compound	case	theory	remark	result
(101) surface of α-cristobalite SiO2 with a single-silanol density of 4.9 nm⁻²	Hf atom (in Cl3H2Hf2O3; bonded to 2 O and 3 Cl) of the adsorbed product of the step Hf-O-H* + HfCl4 → Hf-O-HfCl3* + HCl (earlier: HfCl4 binds at O-H and loses Cl as HCl, then H2O replaces the grafted group's Cl with OH, releasing HCl (three times)), coverage 0.61 × 10¹⁴ cm⁻²	HSE06 ΔSCF on r2SCAN+rVV10 geometries	its lab check passed, but had no case like this; its calibration, in a metal, may not carry over; the product may have lower forms; less sure for a transition metal in a compound	EB(Hf 4f7/2) (adsorbate-free surface E_vac = 0, calibrated to one experimental line) 22.99 eV
bare monoclinic HfO2(-111)	surface Hf atom (bonded to 6 O and H; 0.8 Å below the adsorbate-free surface's top heavy atom; one of 2 alike) beside reacted trisilylamine (split into SiH3 (on O) and H6NSi2 (on Hf)), coverage 0.76 per nm²	r2SCAN ΔSCF on r2SCAN+rVV10 geometries	its lab check passed, but had no case like this; its calibration, in a metal, may not carry over; other products may be lower; less sure for a transition metal in a compound	EB(Hf 4f7/2) (adsorbate-free surface E_vac = 0, calibrated to one experimental line) 21.42 eV
bare TiN(100)	Hf atom (bonded to 4 Cl, and to N of the surface) of intact adsorbed HfCl4, coverage 0.86 per nm²	PBEsol ΔSCF on r2SCAN+rVV10 geometries	its lab check passed, but had no case like this; its calibration, in a metal, may not carry over; less sure for a transition metal in a compound	Hf 4f7/2 BE (vs. EF, one-point calibration to experiment) 15.74 eV
bare (100)-oriented silicon surface with asymmetric dimers in a primitive (2×2) pattern	Hf atom (in C9H24HfN3; bonded to 3 N, and to Si of the surface) of the adsorbed product of the step Hf(NEtMe)4 → Hf(NEtMe)3* + NEtMe*, coverage 0.85 × 10¹⁴ cm⁻²	r2SCAN ΔSCF on r2SCAN+rVV10 geometries	its lab check passed, but had no case like this; its calibration, in a metal, may not carry over; the product may have lower forms; less sure, as electrons probably drifted into a level that the hole pulls down; less sure for a transition metal in a compound	EB(Hf 4f7/2) (adsorbate-free surface E_vac = 0, calibrated to one experimental line) 20.87 eV
bare Ge(100), with buckled dimers (p(2×2))	Hf atom (in C9H24HfN3; bonded to 3 N, and to 2 Ge of the surface) of the adsorbed product of the step Hf(NEtMe)4 → Hf(NEtMe)3* + NEtMe*, coverage 0.78 per nm²	PBEsol ΔSCF on r2SCAN+rVV10 geometries	its lab check passed, but had no case like this; its calibration, in a metal, may not carry over; the product may have lower forms; less sure, as electrons probably drifted into a level that the hole pulls down; less sure for a transition metal in a compound	EB(Hf 4f7/2) (adsorbate-free surface E_vac = 0, calibrated to one experimental line) 20.35 eV
bare Ru(0001)	Hf atom (bonded to 12 C) of intact adsorbed HfCp2Me2, coverage 0.99 per nm²	r2SCAN ΔSCF on r2SCAN+rVV10 geometries	its lab check passed, but had no case like this; its calibration, in a metal, may not carry over; at best metastable, as a reacted form is lower; a charge-transfer final state, so the main line may lie higher; less sure for a transition metal in a compound	Hf 4f7/2 BE (vs. EF, one-point calibration to experiment) 15.85 eV
hydroxylated (0001) surface of α-Al2O3 with a bridging OH density of 15.3 nm⁻²	Hf atom (in C6H16HfN2; bonded to 2 N, and to 3 O of the surface) of the adsorbed product of the step O-H* + O-Hf(NEtMe)3* → (O)2Hf(NEtMe)2* + HNEtMe (earlier: Hf(NEtMe)4 binds at O-H and loses NEtMe as HNEtMe), coverage 0.73 × 10¹⁴ cm⁻²	r2SCAN ΔSCF on r2SCAN+rVV10 geometries	its lab check passed, but had no case like this; its calibration, in a metal, may not carry over; the product may have lower forms; less sure for a transition metal in a compound	EB(Hf 4f7/2) (adsorbate-free surface E_vac = 0, calibrated to one experimental line) 19.74 eV
amorphous Si3N4 surface with 4.3 NH2 and 4.3 NH groups per nm²	Hf atom (in HfI3; bonded to 3 I, and to 3 N of the surface) of reacted HfI4 (split into HfI3 (on N) and I (on Si)), coverage 0.86 × 10¹⁴ cm⁻²	PBEsol ΔSCF on r2SCAN+rVV10 geometries	its lab check passed, but had no case like this; one small patch, and a learned potential made the glass; the surface is metastable, as it has a lower form; its calibration, in a metal, may not carry over; other products may be lower; less sure for a transition metal in a compound	EB(Hf 4f7/2) (adsorbate-free surface E_vac = 0, calibrated to one experimental line) 19.96 eV